{"compound": "Al2B2P3Sb", "space_group": "P3m1, No. 156", "method": "PET-OMAD-S (machine-learned potential)", "remark": "without LO-TO splitting", "ω_max(Γ) [cm-1]": 735}
{"compound": "Ba2PtPdGe4", "space_group": "Amm2, No. 38", "method": "MACE-MPA-0 (machine-learned potential)", "remark": "without LO-TO splitting", "ω_max(Γ) [cm-1]": 172}
{"compound": "Rh4PdNi", "space_group": "Amm2, No. 38", "method": "MACE-MPA-0 (machine-learned potential)", "remark": "without LO-TO splitting", "ω_max(Γ) [cm-1]": 217}
{"compound": "K2CuAuC4", "space_group": "P4/mmm, No. 123", "method": "PET-MAD-S 1.6+D3(BJ) (machine-learned potential)", "remark": "without LO-TO splitting", "ω_max(Γ) [cm-1]": 1969}
{"compound": "Hf4Si2CN", "space_group": "P-3m1, No. 164", "method": "HSE12s", "remark": "without LO-TO splitting", "ω_max(Γ) [cm-1]": 613}
{"compound": "BeHg3S2Te2", "space_group": "R3m, No. 160", "method": "DFT-r2SCAN", "remark": "without LO-TO splitting", "ω_max(Γ) [cm-1]": 582}
{"compound": "magnesium boronitride", "space_group": "P4/mmm, No. 123", "method": "DFT-PBEsol", "remark": "without LO-TO splitting", "ω_max(Γ) [cm-1]": 1741}
{"compound": "Ta2MoIr8Ni", "space_group": "P3m1", "method": "PET-OMat-S (machine-learned potential)", "remark": "without LO-TO splitting", "ω_max(Γ) [cm-1]": 362}
{"compound": "AsSeI", "space_group": "C2/m, No. 12", "method": "MACE-MPA-0+D3(BJ) (machine-learned potential)", "remark": "without LO-TO splitting", "ω_max(Γ) [cm-1]": 253}
{"compound": "Co2Ni2PtAl5", "space_group": "P2/m", "method": "SevenNet-l3i5 (machine-learned potential)", "remark": "without LO-TO splitting", "ω_max(Γ) [cm-1]": 371}
{"compound": "SnHg2STe2", "space_group": "P3m1", "method": "DFT-r2SCAN", "remark": "without LO-TO splitting", "ω_max(Γ) [cm-1]": 205}
{"compound": "ordered ScP0.5Sb0.5", "space_group": "P63/mmc, No. 194", "method": "PET-OMat-S (machine-learned potential)", "remark": "without LO-TO splitting", "ω_max(Γ) [cm-1]": 304}